Calculated properties

Task: estimate the GGA-PBEsol result for ZnGa2Te4 (space group P-42m) (remark: doubtful).
Answer: mean electronic relative permittivity 11.42 and long-wavelength refractive index (mean over directions) 3.379

Task: estimate the WC result for CdP2 (space group P63/mmc).
Answer: density of states within about 0.2 eV of the Fermi level 0.122 states/eV per atom

Q: What does r²SCAN give for KHSe (space group R3m)?
A: The hole mass (harmonic mean over directions) is 0.906 m_e, the shear modulus (Hill average) is 5.98 GPa, the Young's modulus (Hill average) is 15.73 GPa, the elastic constant C11 is 25.43 GPa and the elastic constant C12 is 12.83 GPa.

Q: What does DFT-LDA give for YSn (space group P21/m)?
A: The volume is 25.7 Å³ per atom.

Task: estimate the PET-OMat-S (machine-learned potential) result for Ag2ZnPbS4 (space group I-4) (-1.5% isotropic strain within the (001) plane).
Answer: energy relative to the unstrained cell 1.634 meV/atom and mean in-plane stress, positive in tension -0.687 GPa

Q: What does HSE06+BSE give for BeS (space group P-3m1)?
A: The binding energy of the lowest direct exciton is 0.690 eV, the energy of the lowest bright exciton is 5.265 eV and the refractive index at 589 nm with excitons is 2.319.

Q: What does DFT-LDA give for LaNiCuSi2 (space group I-4m2) (lattice fixed to that of ZrNiCuSi2)?
A: The calculated band gap is 0.00 eV.

Task: estimate the N12 result for Al3As2Bi (space group Imm2).
Answer: formation energy -0.09 eV per atom

Task: estimate the MACE-MPA-0 (machine-learned potential) result for Zn5STe4 (space group R3m) (remark: without LO-TO splitting).
Answer: highest zone-center phonon frequency 273 cm⁻¹

Task: estimate the MACE-MPA-0 (machine-learned potential) result for Nb2CuSi2 (space group Immm) (remark: without LO-TO splitting).
Answer: highest zone-center phonon frequency 404 cm⁻¹

Q: What does PBEsol+SOC give for Ti3Co2Cu (space group P-3m1)?
A: The density of states within about 0.2 eV of the Fermi level is 1.064 states/eV per atom, the largest spin moment on one atom is 0.651 μB and the largest orbital moment on one atom, in size is 0.029 μB.

Q: What does rSCAN give for WMoAl2 (space group Pm) (remark: doubtful)?
A: The mean Fermi velocity is 5.162 10⁵ m/s.

Q: What does GGA-PBEsol give for LaBiFeAlO6 (space group R3) (remark: not the ground state)?
A: The formation energy is -2.28 eV per atom.

Q: What does LAK give for RbLi2SeCl (space group I4mm)?
A: The formation energy is -1.70 eV per atom.

Task: estimate the HSE result for Cs2RbI3 (space group P-3m1).
Answer: density 3.559 g/cm³, mean distance to the nearest neighbour 3.826 Å, lattice constant a 5.436 Å, lattice constant c 13.35 Å and mean distance from the I site to its 6 nearest neighbours 3.848 Å

Q: What does SevenNet-0 (machine-learned potential) give for SrCa4Mg (space group P4/mmm)?
A: The volume is 40.7 Å³ per atom.